1. tetragonal (P42/nmc) HfO2 with Mn on 3.12% of the cation sites and compensating vacancies on 1.56% of the O sites, stress-free, one quasi-random Hf31MnO63 cell: DFT (r2SCAN) (remark: not checked against measurements; the tetragonal cell has distorted in this method) shortest edge length of the pseudo-cubic unit cell 5.069 Å, middle pseudocubic lattice parameter 5.081 Å, longest pseudocubic lattice parameter 5.208 Å
2. non-polar orthorhombic (Pbcn) HfO2, clamped to the polar phase's (101) plane at +1% biaxial strain, in its own lowest orientation: DFT-PBEsol (remark: not checked against measurements) shortest edge length of the pseudo-cubic unit cell 5.068 Å, middle pseudocubic lattice parameter 5.121 Å, longest pseudocubic lattice parameter 5.529 Å
3. P21/c Hf0.5Zr0.5O2 with 6.25% of the cations replaced by Ba and 12.5% by Ta, stress-free, Hf13Zr13Ta4Ba2O64 SQS supercell, one configuration: hybrid DFT (HSE06) (remark: not checked against measurements; the monoclinic phase is strongly distorted) shortest edge length of the pseudo-cubic unit cell 5.158 Å, middle pseudocubic lattice parameter 5.206 Å, longest pseudocubic lattice parameter 5.429 Å
4. non-polar orthorhombic (Pbcn) HfO2 with In on 12.5% of the cation sites and Ta on 12.5% of the cation sites, stress-free, one quasi-random Hf24In4Ta4O64 cell: DFT (r2SCAN) (remark: not checked against measurements) shortest edge length of the pseudo-cubic unit cell 4.886 Å, middle pseudocubic lattice parameter 5.219 Å, longest pseudocubic lattice parameter 5.752 Å
5. m-phase Hf0.5Zr0.5O2 (P21/c) with a tellurium content of 6.25% of all cations, stress-free, Hf15Zr15Te2O64 SQS supercell, one configuration: DFT-PBEsol (remark: not checked against measurements) shortest edge length of the pseudo-cubic unit cell 5.133 Å, middle pseudocubic lattice parameter 5.197 Å, longest pseudocubic lattice parameter 5.315 Å
6. antipolar orthorhombic (Pbca) Hf0.5Zr0.5O2 with Si on 6.25% of the cation sites, clamped to the polar phase's (001) plane at +3% biaxial strain, in its own lowest orientation, one quasi-random Hf15Zr15Si2O64 cell: DFT (LDA) (remark: not checked against measurements) shortest edge length of the pseudo-cubic unit cell 4.828 Å, middle pseudocubic lattice parameter 5.129 Å, longest pseudocubic lattice parameter 5.384 Å
7. P21/c Hf0.5Zr0.5O2 with 18.8% of the cations replaced by La, charge-balanced by O vacancies at 4.69% site concentration, stress-free, Hf13Zr13La6O61 SQS supercell, one configuration: hybrid DFT (HSE06) (remark: not checked against measurements; the monoclinic phase is strongly distorted) shortest edge length of the pseudo-cubic unit cell 5.254 Å, middle pseudocubic lattice parameter 5.272 Å, longest pseudocubic lattice parameter 5.409 Å
8. antipolar Pbca HfO2 co-doped with 12.5% La on the cation sublattice and 6.25% F on the anion sublattice, stress-free, Hf28La4O60F4 SQS supercell, one configuration: DFT-PBEsol (remark: not checked against measurements) shortest edge length of the pseudo-cubic unit cell 5.090 Å, middle pseudocubic lattice parameter 5.149 Å, longest pseudocubic lattice parameter 5.278 Å
9. tetragonal (P42/nmc) ZrO2 with Y on 6.25% of the cation sites and Nb on 6.25% of the cation sites, clamped to the polar phase's (001) plane at -2% biaxial strain, in its own lowest orientation, one quasi-random Zr28Y2Nb2O64 cell: DFT (r2SCAN) (remark: not checked against measurements) shortest edge length of the pseudo-cubic unit cell 4.979 Å, middle pseudocubic lattice parameter 5.187 Å, longest pseudocubic lattice parameter 5.245 Å
10. yttrium-doped ZrO2 in the polar Pca2_1 phase, Y on 6.25% of cation sites with compensating V_O on 1.56% of O sites, epitaxially strained to the (001) plane of the polar phase at 0% biaxial strain, in its own lowest-energy orientation, single Zr30Y2O63 SQS: DFT (r2SCAN) (remark: not checked against measurements) shortest edge length of the pseudo-cubic unit cell 5.088 Å, middle pseudocubic lattice parameter 5.126 Å, longest pseudocubic lattice parameter 5.296 Å
11. gadolinium-doped ZrO2 in the polar Pca2_1 phase, Gd on 6.25% of cation sites with compensating V_O on 1.56% of O sites, epitaxially strained to the (111) plane of the polar phase at -1% biaxial strain, in its own lowest-energy orientation, single Zr30Gd2O63 SQS: r2SCAN+rVV10 (remark: not checked against measurements) shortest edge length of the pseudo-cubic unit cell 5.078 Å, middle pseudocubic lattice parameter 5.116 Å, longest pseudocubic lattice parameter 5.251 Å
12. tetragonal (P42/nmc) Hf0.5Zr0.5O2 with Sn on 37.5% of the cation sites, stress-free, one quasi-random Sn12Hf10Zr10O64 cell: r2SCAN+rVV10 (remark: not checked against measurements) shortest edge length of the pseudo-cubic unit cell 5.062 Å, middle pseudocubic lattice parameter 5.063 Å, longest pseudocubic lattice parameter 5.350 Å
13. monoclinic (P21/c) ZrO2 with Zn on 3.12% of the cation sites and compensating vacancies on 1.56% of the O sites, clamped to the polar phase's (001) plane at 0% biaxial strain, in its own lowest orientation, one quasi-random Zr31ZnO63 cell: DFT-PBEsol (remark: not checked against measurements) shortest edge length of the pseudo-cubic unit cell 5.049 Å, middle pseudocubic lattice parameter 5.251 Å, longest pseudocubic lattice parameter 5.287 Å
14. polar orthorhombic (Pca21) ZrO2 with Sr on 3.12% of the cation sites and compensating vacancies on 1.56% of the O sites, clamped to the polar phase's (001) plane at +1% biaxial strain, in its own lowest orientation, one quasi-random Zr31SrO63 cell: DFT (LDA) (remark: not checked against measurements) shortest edge length of the pseudo-cubic unit cell 4.994 Å, middle pseudocubic lattice parameter 5.071 Å, longest pseudocubic lattice parameter 5.275 Å
15. monoclinic (P21/c) Hf0.5Zr0.5O2 with Sc on 6.25% of the cation sites and Ta on 6.25% of the cation sites, stress-free, one quasi-random Hf14Zr14Sc2Ta2O64 cell: DFT (LDA) (remark: not checked against measurements) shortest edge length of the pseudo-cubic unit cell 5.054 Å, middle pseudocubic lattice parameter 5.148 Å, longest pseudocubic lattice parameter 5.215 Å
16. P21/c-phase ZrO2 with 12.5% of cation sites Y, 6.25% of cation sites Ge and 3.12% of O sites vacant to compensate charge, stress-free, Zr26Y4Ge2O62 SQS supercell, one configuration: hybrid DFT (HSE06) (remark: not checked against measurements) shortest edge length of the pseudo-cubic unit cell 5.148 Å, middle pseudocubic lattice parameter 5.195 Å, longest pseudocubic lattice parameter 5.367 Å
17. P42/nmc-phase ZrO2 whose cation sites are 6.25% Nb and whose anion sites are 3.12% N, stress-free, Zr30Nb2O62N2 SQS supercell, one configuration: DFT (LDA) (remark: not checked against measurements) shortest edge length of the pseudo-cubic unit cell 5.027 Å, middle pseudocubic lattice parameter 5.031 Å, longest pseudocubic lattice parameter 5.111 Å
18. m-phase ZrO2 (P21/c) with a silicon content of 12.5% of all cations, stress-free, Zr28Si4O64 SQS supercell, one configuration: DFT-PBEsol (remark: not checked against measurements; the monoclinic phase is strongly distorted; a more distorted form of the stress-free monoclinic phase is lower) shortest edge length of the pseudo-cubic unit cell 5.072 Å, middle pseudocubic lattice parameter 5.085 Å, longest pseudocubic lattice parameter 5.328 Å
19. aluminum-doped ZrO2 in the polar Pca2_1 phase, Al on 6.25% of cation sites with compensating V_O on 1.56% of O sites, epitaxially strained to the (001) plane of the polar phase at +2% biaxial strain, in its own lowest-energy orientation, single Zr30Al2O63 SQS: r2SCAN+rVV10 (remark: not checked against measurements) shortest edge length of the pseudo-cubic unit cell 4.985 Å, middle pseudocubic lattice parameter 5.145 Å, longest pseudocubic lattice parameter 5.362 Å
20. non-polar orthorhombic (Pbcn) HfO2 with uncompensated vacancies on 1.56% of the O sites, Hf32O63 periodic cell, no epitaxial constraint, relaxed lattice: DFT (r2SCAN) (remark: not checked against measurements) shortest edge length of the pseudo-cubic unit cell 4.911 Å, middle pseudocubic lattice parameter 5.215 Å, longest pseudocubic lattice parameter 5.725 Å
21. tetragonal (P42/nmc) HfO2 with Nd on 18.8% of the cation sites and compensating vacancies on 4.69% of the O sites, stress-free, one quasi-random Hf26Nd6O61 cell: hybrid DFT (HSE06) (remark: not checked against measurements; the tetragonal cell is distorted, and is tetragonal only on average; nearer to cubic than to tetragonal) shortest edge length of the pseudo-cubic unit cell 5.162 Å, middle pseudocubic lattice parameter 5.172 Å, longest pseudocubic lattice parameter 5.192 Å
22. gadolinium-doped Hf0.5Zr0.5O2 in the polar Pca2_1 phase, Gd on 6.25% of cation sites with compensating V_O on 1.56% of O sites, epitaxially strained to the (001) plane of the polar phase at 0% biaxial strain, in its own lowest-energy orientation, single Hf15Zr15Gd2O63 SQS: DFT (LDA) (remark: not checked against measurements) shortest edge length of the pseudo-cubic unit cell 5.015 Å, middle pseudocubic lattice parameter 5.045 Å, longest pseudocubic lattice parameter 5.213 Å
23. Si-doped t-HfO2 (P42/nmc) with 3.12% cation substitution and 1.56% of O sites vacant, the vacancies left uncompensated, stress-free, Hf31SiO63 SQS supercell, one configuration: hybrid DFT (HSE06) (remark: not checked against measurements; the tetragonal cell is distorted, and is tetragonal only on average) shortest edge length of the pseudo-cubic unit cell 5.052 Å, middle pseudocubic lattice parameter 5.072 Å, longest pseudocubic lattice parameter 5.196 Å
24. non-polar orthorhombic (Pbcn) Hf0.5Zr0.5O2, stress-free, one quasi-random Hf16Zr16O64 cell: r2SCAN+rVV10 shortest edge length of the pseudo-cubic unit cell 4.951 Å, middle pseudocubic lattice parameter 5.205 Å, longest pseudocubic lattice parameter 5.693 Å
25. yttrium-doped Hf0.5Zr0.5O2 in the polar Pca2_1 phase, Y on 6.25% of cation sites with compensating V_O on 1.56% of O sites, epitaxially strained to the (001) plane of the polar phase at 0% biaxial strain, in its own lowest-energy orientation, single Hf15Zr15Y2O63 SQS: DFT (LDA) (remark: not checked against measurements) shortest edge length of the pseudo-cubic unit cell 5.012 Å, middle pseudocubic lattice parameter 5.042 Å, longest pseudocubic lattice parameter 5.207 Å
26. tetragonal (P42/nmc) ZrO2 with Ge on 6.25% of the cation sites, the dopants occupying adjacent cation planes in turn, normal to the b axis of the polar phase, Zr30Ge2O64 periodic cell, no epitaxial constraint, relaxed lattice: hybrid DFT (HSE06) (remark: not checked against measurements) shortest edge length of the pseudo-cubic unit cell 5.065 Å, middle pseudocubic lattice parameter 5.067 Å, longest pseudocubic lattice parameter 5.176 Å
27. Al-doped Pbcn HfO2 (6.25 cat.% Al) with compensating O vacancies on 1.56% of O sites, epitaxially strained to the (111) plane of the polar phase at +3% biaxial strain, in its own lowest-energy orientation, single Hf30Al2O63 SQS: DFT-PBEsol (remark: not checked against measurements) shortest edge length of the pseudo-cubic unit cell 4.986 Å, middle pseudocubic lattice parameter 5.166 Å, longest pseudocubic lattice parameter 5.551 Å
28. P21/c HfO2 with 3.12% of the cations replaced by Ca, charge-balanced by O vacancies at 1.56% site concentration, epitaxially strained to the (001) plane of the polar phase at +2% biaxial strain, in its own lowest-energy orientation, single Hf31CaO63 SQS: DFT (LDA) (remark: not checked against measurements) shortest edge length of the pseudo-cubic unit cell 5.080 Å, middle pseudocubic lattice parameter 5.084 Å, longest pseudocubic lattice parameter 5.289 Å
29. t-phase HfO2 (P42/nmc) with 12.5% Pr (cation-site basis) and 3.12% compensating O vacancies (O-site basis), stress-free, Hf28Pr4O62 SQS supercell, one configuration: DFT-PBEsol (remark: not checked against measurements; the tetragonal cell is distorted, and is tetragonal only on average) shortest edge length of the pseudo-cubic unit cell 5.112 Å, middle pseudocubic lattice parameter 5.121 Å, longest pseudocubic lattice parameter 5.167 Å
30. Fe-doped Pbcn HfO2 (6.25 cat.% Fe) with compensating O vacancies on 1.56% of O sites, stress-free, Hf30Fe2O63 SQS supercell, one configuration: r2SCAN+rVV10 (remark: not checked against measurements) shortest edge length of the pseudo-cubic unit cell 4.898 Å, middle pseudocubic lattice parameter 5.191 Å, longest pseudocubic lattice parameter 5.686 Å
31. cation-anion co-doped m-ZrO2 (P21/c), Al on 6.25% of cation sites, F on 3.12% of anion sites, stress-free, Zr30Al2O62F2 SQS supercell, one configuration: DFT (LDA) (remark: not checked against measurements) shortest edge length of the pseudo-cubic unit cell 5.076 Å, middle pseudocubic lattice parameter 5.132 Å, longest pseudocubic lattice parameter 5.258 Å
32. Y/Ta co-doped tetragonal ZrO2 (P42/nmc) with 12.5% Y and 12.5% Ta on the cation sites, stress-free, Zr24Y4Ta4O64 SQS supercell, one configuration: hybrid DFT (HSE06) (remark: not checked against measurements) shortest edge length of the pseudo-cubic unit cell 5.102 Å, middle pseudocubic lattice parameter 5.116 Å, longest pseudocubic lattice parameter 5.198 Å